DFT results

crystal; symmetry; system; method; remark; result
In₂Se; No. 164; (11-20) slab, thickness t = 8.1 Å; rMS-RPBEl; doubtful: it includes the strain energy of another functional's geometry; surface energy 0.15 J/m2
Al₃Zn₆AuAg₂La₁₂; No. 12; -; DFT-HSE06; doubtful: it includes the strain energy of another functional's geometry; energy of formation -0.39 eV/atom
ZrSnS4; -; Bi substituting for Sn in a sheet, 1 in 6; DFT-r2SCAN; -; work function 6.83 eV
Pd₅Mn; No. 12; -; DFT-r2SCAN; not the ground state; net moment 0.95 μB/atom